Simulation summary

Within an estimate of Ce³⁺'s light (r2SCAN+U ΔSCF and a learned potential's force constants, scaled to measurement), Er₃Al₅O₁₂ in Ia3̄d, #230 is found to have a predicted energy of the 5d–4f luminescence of Ce³⁺ of 2.45 eV.